Computed values

Formula, Case, Method, Remark, Stable defect charge state q from VBM to CBM of Si [e]
In_Si–H complex near the Si(001)/SiO2 interface, "d_int = 3.6 Å (in Si, from interface #1)", hybrid DFT (HSE06), one site in one model; shallow levels aren't counted, 0.00